Calculated properties

According to PBEsol ΔSCF on r²SCAN+rVV10 geometries, a surface Hf atom (bonded to 5 O and N, and to F of the adsorbate; 1.2 Å below the adsorbate-free surface's top heavy atom) beside reacted HF (split into F (on Hf) and H (on N)) on aminated m-HfO2(001) surface with bridging NH2 and bridging OH coverages of 3.8 and 3.8 nm⁻², respectively (0.95 nm⁻² coverage) (remark: its lab check passed, but had no case like this; the surface is metastable, as it has a lower form; its calibration, in a metal, may not carry over; other products may be lower; less sure for a transition metal in a compound) has a Hf 4f7/2 binding energy (referenced to the vacuum level of the adsorbate-free surface, calibrated to one measured line) of 20.49 eV.